DFT-r2SCAN gives the (-113) surface of AgZr15O32 (space group P1) a surface energy γ of 1.23 J/m2.
DFT-r2SCAN predicts that Co5Y2B4(010) (space group Fmmm) has a surface energy γ of 2.15 J/m2.
DFT-r2SCAN gives Tc3Sc2Si4(100) (space group P21/c) a surface energy γ of 1.90 J/m2.
DFT-r2SCAN predicts that Pd4S(100) (space group P-421c) (remark: perhaps lowered by a distortion) has a surface energy γ of 1.20 J/m2.
DFT-r2SCAN gives Ni8Tl7Na8GeF48(001) (space group C2) a surface energy γ of 0.28 J/m2.
DFT-r2SCAN gives stannite GaZn2CuSe4(110) (space group I-42m) a surface energy γ of 0.43 J/m2.
r²SCAN+rVV10 gives BiScCa(001) (space group P4/nmm) a surface energy γ of 0.54 J/m2.
DFT-r2SCAN predicts that YGd3O6(21-34) (space group R-3) has a surface energy γ of 1.24 J/m2.
DFT-r2SCAN gives the (111) surface of Nb36IrSi23 (space group Pmm2) a surface energy γ of 2.42 J/m2.
DFT-r2SCAN gives the (20-21) surface of Ti2SiN (space group P63/mmc) a surface energy γ of 1.82 J/m2.
DFT-PBEsol predicts that Hg2Sb2O7 pyrochlore(211) has a surface energy γ of 1.28 J/m2.
DFT-r2SCAN predicts that V4Cu3YO12(100) (space group Im-3) has a surface energy γ of 1.32 J/m2.
DFT-r2SCAN gives ZnCu2SiSe3S(111) (space group Cm) a surface energy γ of 0.48 J/m2.
r²SCAN+rVV10 predicts that BiSb3Te3S3(40-1) (space group Cm) has a surface energy γ of 0.26 J/m2.
DFT-r2SCAN predicts that the (51-1) surface of Fe8Co2Si (space group C2/m) has a surface energy γ of 2.40 J/m2.
r²SCAN+rVV10 gives the (0001) surface of BiSbTe2S (space group R3m) a surface energy γ of 0.16 J/m2.
DFT-r2SCAN gives Al16Ga15ScAs32(211) (space group I-42m) a surface energy γ of 0.94 J/m2.
DFT-r2SCAN gives Nb12CoBi3O36(011) (space group P1) (remark: perhaps lowered by a distortion) a surface energy γ of 0.81 J/m2.
DFT-PBEsol predicts that 2H delafossite CoCuO2(11-20) (no spin) has a surface energy γ of 1.60 J/m2.
Measurements on MgO (Fm-3m) find a mean surface energy of 1 J/m² (298 K). DFT-r2SCAN predicts that B3 MgO(331) (remark: may be polar) has a surface energy γ of 2.05 J/m2.
DFT-r2SCAN gives the (102) surface of BaCu2Se2 (space group I4/mmm) a surface energy γ of 0.41 J/m2.
r²SCAN+rVV10 predicts that Pb3NiLu5(0001) (space group P63/mcm) (no spin) has a surface energy γ of 1.27 J/m2.
DFT-r2SCAN gives Rh5Ge3(041) (space group Pbam) a surface energy γ of 1.61 J/m2.
DFT-r2SCAN gives CrMo7(01-15) (space group R-3m) a surface energy γ of 3.18 J/m2.
DFT-r2SCAN gives NbZr3N4(100) (space group Pm-3m) a surface energy γ of 1.55 J/m2.
DFT-r2SCAN gives ZnCeGeO(113) (space group P4/nmm) a surface energy γ of 0.99 J/m2.
DFT-r2SCAN gives HfCrAgS4(101) (space group Imma) a surface energy γ of 0.68 J/m2.
DFT-r2SCAN predicts that GaNi2Tb6(100) (space group Immm) (no spin) has a surface energy γ of 1.14 J/m2.
r²SCAN+rVV10 gives Bi2AlIn(101) (space group I-42d) a surface energy γ of 0.57 J/m2.
DFT-r2SCAN gives V3C(041) (space group Cmcm) a surface energy γ of 2.92 J/m2.
DFT-r2SCAN predicts that Ga2Pt2Mg(102) (space group Pmmn) has a surface energy γ of 1.06 J/m2.
DFT-r2SCAN predicts that the (105) surface of HfCo2B2 (space group I4/mmm) (no spin) has a surface energy γ of 3.07 J/m2.